[Fe(C5H5N)(H2O)5]³⁺ in aqueous solution, octahedral, sextet, ligand bound by 1 ring N; ligand, in any protonation state: pyridine
functional: B3LYP-D4/C-PCM with 12 explicit outer waters
mean bond length from Fe to the ligand's ring N: 2.135 Å
mean bond length from Fe to water: 2.043 Å
number of hydrogen bonds donated to the outer waters: 10
number of hydrogen bonds accepted from the outer waters: 1

aqueous [Fe(C3H4N2)(OH)(H2O)4]⁺ ion, octahedral, quintet, ligand bound by 1 ring N, protonated at ring N; ligand, in any protonation state: pyrazole
functional: B3LYP-D4/C-PCM with 12 explicit outer waters
mean bond length from Fe to the ligand's ring N: 2.172 Å
mean bond length from Fe to hydroxide: 2.026 Å
mean bond length from Fe to water: 2.232 Å
number of hydrogen bonds donated to the outer waters: 10
number of hydrogen bonds accepted from the outer waters: 5

aqueous [Fe(C3H4N2)(H2O)5]²⁺, octahedral, quintet, ligand bound by 1 ring N, protonated at ring N; ligand, in any protonation state: imidazole
functional: B3LYP-D4/C-PCM with 12 explicit outer waters
mean bond length from Fe to the ligand's ring N: 2.124 Å
mean bond length from Fe to water: 2.186 Å
number of hydrogen bonds donated to the outer waters: 10
number of hydrogen bonds accepted from the outer waters: 1